Computed values

tetragonal cadmium zinc telluride (Cd2Zn3Te5) [I-4m2, #119] by B3PW91 -> theoretical band gap 2.1 eV [measured: Cd0.4Zn0.6Te (alloy, zinc blende, F-43m): optical gap 1.7 eV (film, direct; thermally evaporated, annealed at 400 C in Ar, UV-VIS-NIR spectroscopy)]